| Compound | Space group | Case | Functional | Azimuthally averaged tensile surface stress [N/m] |
|---|---|---|---|---|
| rhombohedral Mg4PdAu3 intermetallic | R-3m, no. 166 | (10-11)-oriented surface, terminated by a half layer of Au over Mg, Au, Mg and Pd | r²SCAN | 0.9 |
| hexagonal Nb3AsTe3 | P63/m, no. 176 | (0001)-oriented surface, terminated by Nb3AsTe3 over Nb3AsTe3 | r²SCAN | -0.2 |
| orthorhombic Hf2N (dihafnium nitride) | Pnnm, no. 58 | (100)-oriented surface, terminated by Hf over N | r²SCAN | 7.9 |
| alpha-iodic acid | - | (100)-oriented surface, terminated by O over H, I and O | r2SCAN+rVV10 | 0.0 |
| MoPt2-type WPt2 | - | (011)-oriented surface, terminated by Pt over W | r²SCAN | 4.3 |
| tetragonal YbAu2Si2 (ytterbium gold silicide) | I4/mmm, no. 139 | (001)-oriented surface, terminated by a half layer of Au over Si | r²SCAN | 0.9 |
| monoclinic Sr3Ir2C (strontium iridium carbide) | C2/c, no. 15 | (131)-oriented surface, terminated by Sr3Ir2C over Sr3Ir2C | r²SCAN | 1.2 |
| D019 YAl3 | P63/mmc | (0001) surface, ending in YAl3 over YAl3 | r²SCAN | 1.8 |
| orthorhombic ZrCoP (zirconium cobalt phosphide) | Pnma, no. 62 | (001)-oriented surface, terminated by Co over P | r²SCAN | 1.4 |
| YTiGe | I4/mmm | (001) surface, ending in Y over Ge | r²SCAN | 0.8 |
| tetragonal lead titanium oxide | - | (110)-oriented surface, terminated by a half layer of O over PbTiO | r²SCAN | -0.9 |
| Ti2S3 | R-3 | (0001) surface, ending in half a plane of Ti over 3 S | r²SCAN | -0.7 |